First-principles data

When a two-dimensional structure of trigonal Br2 Hg1 (P-3m1, trigonal) (thickness 1 layer) is calculated with HSE06+D3, the cleavage energy is 0.1 J/m2.
When tetragonal In2 La1 Pd4 (I4/mmm, tetragonal) is calculated with PET-OMat-S (machine-learned potential), the shear modulus (Hill average) is 29.92 GPa, the Young's modulus (Hill average) is 81.67 GPa, the elastic constant C11 is 159.8 GPa, the elastic constant C12 is 90.93 GPa, the elastic constant C13 is 66.01 GPa and the elastic constant C33 is 145.9 GPa.
When a two-dimensional structure of tetragonal ordered YOBr₀.₅I₀.₅ (P4mm, tetragonal) (thickness 1 layer) is calculated with HSE06+D3, the mean distance to the nearest neighbour is 2.572 Å, the height between the outermost atoms is 5.793 Å and the lattice constant a is 3.862 Å.
When a neutral vanadium-on-iridium antisite (next to 10 Ir and 2 V) in cubic Ir7 V1 (Fm-3m, cubic) (32-atom simulation cell) is calculated with HISS, the density of states within about 0.4 eV of the Fermi level is 0.601 states/eV per atom.
We ran hybrid DFT (HSE06) on a (110)-oriented surface of tetragonal Bi1 Ga2 P1 (I-42d, tetragonal) (thickness t = 8.3 Å) and found that its calculated band gap is 1.3 eV.
We ran r2SCAN+rVV10 on the point defect Fe(Al) (3-fold site) in D011 NiAl₃ (1/24 substitution) (remark: doubtful: it includes the strain energy of another functional's geometry) and found that its substitution energy is 0.7 eV.
We ran hybrid DFT (HSE06) on a (110)-oriented surface of tetragonal Au8 Ge1 (I4/mmm, tetragonal) (thickness t = 12.3 Å) and found that its calculated band gap is 0.0 eV.
When the point defect Ti(Si)⁰ in tetragonal C2 Si1 Ti1 (P-4m2, tetragonal) (32-atom simulation cell) is calculated with SCAN+rVV10, the calculated widest gap near the Fermi level is 0.762 eV and the calculated gap between filled and empty levels is 0.762 eV.
When the point defect Cu(Bi) in rhombohedral perovskite BiAlO₃ (1/8 substitution) is calculated with hybrid DFT (HSE06), the substitution energy is 3.6 eV.
We ran SevenNet-l3i5 (machine-learned potential) on tetragonal ordered UNI₀.₂₅Cl₀.₇₅ (I4mm, tetragonal) and found that its formation energy is -1.6 eV/atom.
We ran PET-OMat-S (machine-learned potential) on the point defect Ge(As) (4-fold site) in orthorhombic As1 Ba3 P1 (Cmmm, orthorhombic) (1/6 substitution) and found that its substitution energy is 1.7 eV.
When MnRh5In4 (P4/mmm) is calculated with hybrid DFT (HSE06), the net magnetic moment is 0.5 μB/atom.
We ran DFT-PBEsol on a (100)-oriented surface of orthorhombic Ga1 Si2 Y2 (Immm, orthorhombic) (thickness t = 4.0 Å) and found that its surface energy is 1.4 J/m2.
When the point defect P(N) in cubic Ga1 N2 Ti7 (Fm-3m, cubic) (1/8 substitution) is calculated with DFT-PBEsol (remark: doubtful: the average over energy may be far from the value at the Fermi level itself, and can even change the other way), the density of states within about 0.4 eV of the Fermi level is 0.883 states/eV per atom.
When rhombohedral Pd20 Te7 (R-3, rhombohedral) is calculated with r2SCAN+rVV10, the formation energy is -0.3 eV/atom.
When a (100)-oriented surface of orthorhombic Ag3 As1 Se4 (Pmn2₁, orthorhombic) (thickness t = 15.9 Å) is calculated with revTPSS, the electron affinity is 4.4 eV.